Calculated properties

amorphous SiO2, reaction Si-O + H2S → Si-SH + H-O of one molecule with one Si-O bond, lowest found in a search over such bonds by PBE0-D3(BJ) on r2SCAN+rVV10 geometries (remark: barely checked against measurements; a learned potential made the glass; probably about 0.2 eV too low, to judge by coupled cluster on molecules) → energy of the transition state with respect to the separated reactants (free molecule and glass) 0.97 eV